Computed values

Task: estimate the r2SCAN+rVV10 result for a (0001)-oriented surface of rhombohedral intermetallic RbNa2Au3Bi2 (space group R-3m, no. 166).
Answer: surface energy σ 0.33 J m⁻²

Q: What does the study of doping limits (r2SCAN, against HSE06's band edges) give for tetragonal copper magnesium tin telluride (Cu2MgSnTe4) (space group I-42m, no. 121)?
A: The n-type dopability limit below the conduction-band minimum (CBM) is 0.40 eV, the p-type doping limit relative to the valence band maximum is 0.05 eV and the minimum of the electron and hole doping limits is 0.05 eV.

Q: What does r2SCAN give for monoclinic intermetallic Fe2Ni3 (space group C2/m, no. 12)?
A: The modulus of rigidity is 74 GPa and the E-modulus is 198 GPa.

Task: estimate the r2SCAN result for a (010)-oriented surface of monoclinic bismuth magnesium oxide (Bi4MgO9) (space group P2/c, no. 13).
Answer: surface energy σ 0.49 J m⁻²

Task: estimate the r2SCAN+rVV10 result for NaBiGeTe3 (space group P3m1).
Answer: calculated VBM–CBM gap 1.18 eV

Task: estimate the SCAN result for wurtsalt ZnZrN2.
Answer: average volume per atom 12.2 Å³/atom

Q: What does r2SCAN give for the (112) surface of CaSi2 (space group I41/amd)?
A: The WF is 3.96 eV.

Q: What does r2SCAN give for rhombohedral TlBS2 (space group R-3m, no. 166)?
A: The E_f is -0.56 eV/atom.